DFT results

Calculations on γ-CsPbI3 (Pnma) (-1.6% uniaxial strain along [100]) with hybrid DFT (HSE06) yield a longest distance from Cs to its first shell of neighbours of 4.342 Å. Calculations on Cs3CuF6 (P-1, No. 2) (at p = 2 GPa) with hybrid DFT (HSE06) yield a longest distance from Cs to its first shell of neighbours of 3.311 Å and a change in volume of -5.367 %. Calculations on Cs4Cu3Ag (Pmm2, No. 25) (biaxially strained by -1% in the (001) plane) with DFT (r2SCAN) yield a longest distance from Cs to its first shell of neighbours of 4.072 Å and a strain normal to the (001) plane of 1.290 %.